- H_i close to the Si(110)–SiO2 boundary, 0.3 Å into the Si from interface 1, bonded to 1 Si at charge +1, bonded to 1 Si at charge -1: TASK (remark: one site in one model; one charge is only metastable; its rebonding leaves an atom further out short of a bond; the same calculation in HSE06 missed its lab check) +1/0 CTL with respect to the VBM of Si 1.10 eV
- dangling bond on a Si atom back-bonded to three Si atoms, with O added, near the interface between HfSiO4 and Si(001), 0.6 Å into the Si from interface 2, the lower (001) face of Si against HfSiO4: HSE (remark: one site in one model; one charge is only metastable; a lower structure may be missing; the passivant also bonds to other atoms; the defect moves or rebonds away from this site; includes a wider rearrangement of the stack; this method missed its lab check) 0/-1 CTL with respect to the VBM of Si -0.37 eV
- regular Si-Si bond with added OH near the interface of Si4O5N2 on Si(001), 1.0 Å into the Si from interface 1: r²SCAN (remark: one site in one model; a metastable level in HSE06; a lower structure may be missing; its rebonding leaves an atom further out short of a bond; the defect moves or rebonds away from this site; the same calculation in HSE06 missed its lab check) 0/-1 CTL with respect to the VBM of Si 0.02 eV